Simulation summary

According to ωB97M-V//ωB97X-D3(BJ), the gas-phase ion-pair formation e⁻ + InMe2(Me-amd) → InMe2⁺ + Me-amd⁻ + e⁻ (Me-amd: N,N'-dimethylacetamidinato) (remark: not checked against measurements) has a thermodynamic energy threshold E_thr at 0 K of 7.78 eV.
According to CCSD(T)//ωB97X-D3(BJ), the gas-phase dissociative electron attachment e⁻ + SiH2Me → SiHMe + H⁻ (remark: not checked against measurements) has a thermodynamic energy threshold E_thr at 0 K of 2.14 eV.
According to B2GP-PLYP-D3(BJ)//ωB97X-D3(BJ), the gas-phase dissociative ionization e⁻ + SiH3(OMe) → SiH3⁺ + OCH3 + 2 e⁻ (remark: not checked against measurements) has a thermodynamic energy threshold E_thr at 0 K of 12.71 eV.
According to r²SCAN-D4//ωB97X-D3(BJ), dissociative electron capture by gaseous VO2Cl to give VO2 + Cl⁻ (remark: not checked against measurements) has a thermodynamic energy threshold E_thr at 0 K of 0.91 eV.
At the r²SCAN-D4//ωB97X-D3(BJ) level, the gas-phase ion-pair formation e⁻ + Zr(NEtMe) → Zr⁻ + NEtMe⁺ (rearranged) + e⁻ (remark: not checked against measurements; a ground state's spin is unsure; an atom's spin-orbit lowering may be too small) shows a thermodynamic energy threshold E_thr at 0 K of 8.08 eV.
According to r²SCAN-D4//ωB97X-D3(BJ), the process CH2Br2(g) + e⁻ → CH2Br(g) + Br⁺(g) + 2e⁻ has a thermodynamic energy threshold E_thr at 0 K of 14.43 eV.
At the ωB97M-V//ωB97X-D3(BJ) level, the gas-phase dissociative electron attachment e⁻ + ZnEtPh → ZnEt⁻ + Ph (remark: not checked against measurements) shows a thermodynamic energy threshold E_thr at 0 K of 2.72 eV.
At the B2GP-PLYP-D3(BJ)//ωB97X-D3(BJ) level, the reaction ZnFBr(g) + e⁻ → ZnF⁺(g) + Br⁻(g) + e⁻ (remark: not checked against measurements) shows a thermodynamic energy threshold E_thr at 0 K of 9.99 eV.
According to PBE0-D3(BJ)//ωB97X-D3(BJ), the gas-phase dissociative electron attachment e⁻ + MoCp(CO)2(NO) → Mo(CO)2(NO) + Cp⁻ (remark: not checked against measurements; the double hybrid and the other functionals disagree) has a thermodynamic energy threshold E_thr at 0 K of 3.21 eV.
According to ωB97M-V//ωB97X-D3(BJ), the SiF⁺ + O + 2e⁻ channel in electron ionization of gaseous SiOF (remark: not checked against measurements) has a thermodynamic energy threshold E_thr at 0 K of 12.76 eV.
At the PBE0-D3(BJ)//ωB97X-D3(BJ) level, the gas-phase dissociative electron attachment e⁻ + Zn(NCO) → Zn + NCO⁻ (remark: not checked against measurements) shows a thermodynamic energy threshold E_thr at 0 K of -1.42 eV.
At the PBE0-D3(BJ)//ωB97X-D3(BJ) level, the gas-phase ion-pair formation e⁻ + AsEt3 → AsEt2⁻ + C2H5⁺ + e⁻ (remark: not checked against measurements) shows a thermodynamic energy threshold E_thr at 0 K of 9.99 eV.